DFT results

trigonal Ga₂BaH (P3m1) was studied in GGA-PBEsol, where its shear elastic modulus equals 35 GPa and its E-modulus equals 82 GPa.
A (022̄1) slab of rhombohedral AlIrSi₆ (R3̄) was studied in r²SCAN, where its electron work function equals 4.45 eV.
zero-dimensional perovskite SnCs₄Br₆ (start: r²SCAN) was studied in GW (G0W0@r2SCAN), where its calculated E_g equals 5.53 eV.
Within Boltzmann equation in PET-MAD, on a structure that the potential relaxed and DFT didn't, rhombohedral TaCu₃Te₃Se (R3m) (temperature: 300) is found to have an off-diagonal share of the lattice thermal conductivity at 300 K in an MLIP-based BTE calculation of 1.00 %, a τ_4ph⁻¹/τ_tot⁻¹ for heat-carrying phonons at T = 300 K (machine-learned potential, Boltzmann equation) of 10.0 %, a phonon mean free path at 50% cumulative lattice thermal conductivity at 300 K (BTE, machine-learning potential) of 125.0 nm, a 300 K lattice thermal conductivity (LTC) along a from the Peierls–Boltzmann equation using a machine-learned potential of 5.04 W m⁻¹ K⁻¹, a MLIP-based phonon thermal conductivity in the b direction at 300 K from Boltzmann transport theory of 5.04 W m⁻¹ K⁻¹ and a lattice thermal conductivity along [001] at 300 K obtained by solving the BTE with MLIP force constants of 5.49 W m⁻¹ K⁻¹.
Within r²SCAN, tetragonal BeSiS₃ (P4₂/mnm) is found to have a bulk elastic modulus of 48 GPa.
Within r2SCAN+rVV10, monoclinic Co₂CaO₄ (P2₁/m) is found to have an atomic volume of 10.6 Å³/atom.
Within HSE, monoclinic Ru₃Sr₂O₈ (C2/m) is found to have a calculated smallest valence-to-conduction band separation at the same k-point of 1.94 eV and a calculated band gap in the presence of spin-orbit coupling of 1.89 eV.
Within r2SCAN+rVV10, harmonic, rhombohedral InBeAsTe (R3m) is found to have a r2SCAN-calculated lowest optical vibrational frequency at Γ (minus sign for imaginary modes) of 54 cm^-1, a max. phonon frequency at q = 0 (r2SCAN, without NAC) of 522 cm^-1, a r2SCAN minimum phonon frequency ω_min over cell-doubling modes (< 0 if imaginary) of 35 cm^-1, a phonon ω_min (r2SCAN, negative if imaginary, else 0) of 0 cm^-1, a highest lattice vibrational frequency from the r2SCAN meta-GGA of 537 cm^-1 and a ⟨ω_ph⟩ (r2SCAN) of 206 cm^-1.
rhombohedral ordered Sn₀.₇₅Ge₀.₂₅Te (R3m) was studied in r2SCAN+rVV10, where its bulk elastic modulus equals 37 GPa.
Within r²SCAN, the (120) surface of BePtS (Pca21) (remark: perhaps lowered by a distortion) is found to have a surface energy γ of 0.27 J/m^2.
trigonal Rh₂NiY₃ (P3̄m1) was studied in r²SCAN, where its total magnetic moment per atom equals 0.00 Bohr magnetons per atom.
Within r²SCAN, tetragonal RuSr₃O₅ (P4/mbm) is found to have an enthalpy of formation of -2.48 eV atom⁻¹.
The (210) surface of WRuSi (Pnma) was studied in r²SCAN, where its electron work function equals 4.83 eV.
Within the Boltzmann equation for a metal (r2SCAN, scaled by Ziman's formula, with PBEsol's spin-orbit correction), monoclinic Bi₄In₂YLa (Pm) (spin-orbit: if heavy) is found to have a phonon-limited resistivity at 77 K from the Ziman formula (r2SCAN, including any spin-orbit correction) of 9.70 micro-ohm cm.
monoclinic AlBeSiO₃N (P2₁/m) was studied in GGA-PBEsol, where its density equals 3.00 g/cm3 and its decomposition energy ΔE_d (compound minus competing phases) equals 54 meV atom⁻¹.
Within r²SCAN, orthorhombic Cd₂AgBaNa₂P₃ (C222₁) is found to have a conduction-band density of states effective mass of 0.12 mₑ, a hole density-of-states effective mass of 0.42 mₑ, a minimum interband spacing to the next-higher band over near-edge electron states of 0.65 eV, a smallest principal value of the conduction-band effective mass tensor of 0.08 mₑ, an electron effective mass in the heaviest direction of 0.29 mₑ and an energy separation between the CBM and the opposite-spin conduction band edge of 0.00 eV.